revPBE predicts that tetragonal HfO2 (remark: doubtful: it includes the strain energy of another functional's geometry) has a formation energy from the elements of -3.27 eV atom⁻¹. Measurements on HfO2 (phase not stated) find a formation enthalpy of -1118 kJ/mol (298 K).
PET-MAD-S 1.6 (machine-learned potential) gives Pb3Cd3S2Se4 (P4mm) a formation energy from the elements of -0.65 eV atom⁻¹.
PBEsol gives orthorhombic Sn2HfBaO7 (Imma, orthorhombic) a formation energy from the elements of -2.36 eV atom⁻¹.
LDA gives trigonal WVTiN3 (P3m1, trigonal) (remark: doubtful: it includes the strain energy of another functional's geometry) a formation energy from the elements of -1.29 eV atom⁻¹.
PET-MAD-S 1.6 (machine-learned potential) predicts that tetragonal Al5PAs4 (I-4m2, tetragonal) has a formation energy from the elements of -0.64 eV atom⁻¹.
rev-vdW-DF2 gives trigonal GeBi2Ga2Te7 (P-3m1, trigonal) a formation energy from the elements of -0.16 eV atom⁻¹.
PBEsol predicts that LiAgAuSn (F-43m) has a formation energy from the elements of -0.31 eV atom⁻¹.
PBEsol+SOC gives trigonal Cd2SSe (P3m1, trigonal) (remark: doubtful: it includes the strain energy of another functional's geometry) a formation energy from the elements of -0.57 eV atom⁻¹.
PBEsol gives Ta3NbGe4 (Pmmm) a formation energy from the elements of 0.08 eV atom⁻¹.
vdW-DF-cx predicts that trigonal TaNbSTe3 (P3m1, trigonal) has a formation energy from the elements of -0.57 eV atom⁻¹.
PBE predicts that monoclinic Ga4TeSe2S (Cm, monoclinic) has a formation energy from the elements of -0.38 eV atom⁻¹.
PET-OMat-S (machine-learned potential) predicts that rhombohedral Zn2AsI (R3m, rhombohedral) (remark: doubtful: it relaxed to a cell whose proportions differ from the given one's by over 8%) has a formation energy from the elements of -0.33 eV atom⁻¹.
PBE+U gives La4CuFeO8 (Cmmm) a formation energy from the elements of -2.99 eV atom⁻¹.
SevenNet-0 (machine-learned potential) predicts that orthorhombic TiMoHfN3 (Imm2, orthorhombic) has a formation energy from the elements of -1.27 eV atom⁻¹.
PBEsol predicts that tetragonal GaBa2SbO6 (P4/mmm, tetragonal) has a formation energy from the elements of -2.24 eV atom⁻¹.
r2SCAN gives tetragonal Pb2CGe (P-4m2, tetragonal) a formation energy from the elements of 0.96 eV atom⁻¹.